We ran transition-state theory on r2SCAN+rVV10 on one HF molecule in GeS2 glass (at one supercell's bottleneck, with a closest H–S contact of 2.70 Å and its centre 3.3 Å from the nearest atom of the empty host) (remark: not checked against measurements; a learned potential made the glass; may hold only below about 10^4 Pa; uncertain by an order of magnitude or more; a real film may be far more permeable) and found that its log10 of the permeability in mol/(m s Pa) (that cell's, dilute gas, 25 °C) is -8.4.